amorphous SiO2 surface with 4.1 OH groups per nm², band of the Si-O stretch of OH bonded to Si (mixed with the motion of the slab's own bonds; the lower in wavenumber of 2 such; 4 modes per cell) at the reacting site before the step O-H* + SiMe3(NEt2) → O-SiMe2(NEt2)* + CH4, 1.5 nm² surface cell | DFT (PBEsol) (remark: such values missed their lab check in r2SCAN+rVV10; one small patch, and a learned potential made the glass) | harmonic wavenumber (intensity-weighted mean) 944 cm-1